First-principles data

r²SCAN+D3(BJ) gives 1T-HfS2 (P-3m1, trigonal) (shear strain of +3% between the [1-100] and [11-20] directions) a mean nearest-neighbour (NN) spacing of 2.527 angstrom, a shortest bond length from S to its first coordination sphere of 2.527 angstrom and a maximum first-shell S–neighbour separation r_max of 2.554 angstrom.
r²SCAN gives Zr2Nb (I4/mmm) (on the lattice of Ta2Nb) a mean nearest-neighbour (NN) spacing of 2.814 angstrom and an average Zr-site bond length (8 nearest neighbors) of 2.886 angstrom.
r²SCAN+D3(BJ) gives TiSe3 (P21/m, monoclinic) (shear strain of +3.6% between the [010] and [100] directions) a mean nearest-neighbour (NN) spacing of 2.452 angstrom, a shortest bond length from Ti to its first coordination sphere of 2.587 angstrom and a maximum first-shell Ti–neighbour separation r_max of 2.844 angstrom.
r²SCAN+D3(BJ) predicts that CdHg3O4 (Pm, monoclinic) (under biaxial strain of +2% in the (010) plane) (remark: doubtful) has a mean nearest-neighbour (NN) spacing of 2.061 angstrom, a shortest bond length from O to its first coordination sphere of 2.026 angstrom and a maximum first-shell O–neighbour separation r_max of 2.158 angstrom.